Calculations on a (100)-oriented surface of tetragonal Ag2CuSnTe4 (space group No. 121) (9.2 Å film) with BEEF-vdW yield a density of states within about 0.2 eV of the Fermi level of 0.498 states/eV per atom.

Calculations on a (100)-oriented surface of tetragonal TaRhCoZn (space group No. 119) (4.0 Å film) with r²SCAN yield a mean distance to the nearest neighbour of 2.476 Å, a distance between the film's outermost nuclei of 2.418 Å and a shortest distance between two atoms of 2.419 Å.

Calculations on BaRh2In (space group R-3m) with LDA yield a volume of 24 Å³/atom.

With N12, we obtain for a (010)-oriented surface of monoclinic Ca2ZnNAs (space group No. 11) (3.8 Å film) (remark: doubtful: it includes the strain energy of another functional's geometry) a surface energy of 0.8 J/m2.

Calculations on the (010) surface of MgCd3SSe3 (space group Cm) (10.6 Å film) with HSE06 yield an electron affinity of 3.8 eV.

Calculations on a (11-20)-oriented surface of trigonal ordered Cs0.5K0.5ZnAs (space group No. 164) (4.2 Å film) with PBEsol yield an electron affinity of 1.8 eV.

With OFR2, we obtain for trigonal Sr9In3O2 (space group No. 164) a density of states within about 0.4 eV of the Fermi level of 0.802 states/eV per atom.

With r²SCAN, we obtain for Co substituting for Cu in Pt7Cu (space group Fm-3m) (1 in 4) (remark: doubtful: it includes the strain energy of another functional's geometry) a substitution energy of -0.1 eV.

Calculations on a freestanding sheet of rhombohedral InBi2Te4 (space group No. 166) (2 layers) with LDA yield a work function of 4.9 eV.

With r²SCAN, we obtain for a Cl-on-O substitution (next to 1 Ru) in hexagonal perovskite Ba3CaRu2O9 (1 in 18) (remark: not the ground state; doubtful: it includes the strain energy of another functional's geometry) a substitution energy of 1.3 eV.

Calculations on the (110) surface of Pb4SnS5 (space group C2/m) (7.8 Å film) with r²SCAN yield an ionization energy of 5.0 eV.

With TM, we obtain for tetragonal CuCd2AlSe4 (space group No. 82) a volume of 25 Å³/atom.